Ag₂GaBSSe₃ in P1, biaxially strained by +1% in the (001) plane by MACE-MPA-0 (machine-learned potential) => energy relative to the unstrained cell 0.690 meV/atom, mean in-plane stress, positive in tension 0.504 GPa
K2LiScI2Br4 in I4/m, +0.75% biaxial strain in the (110) plane by DFT-PBEsol => volume 31.1 Å³/atom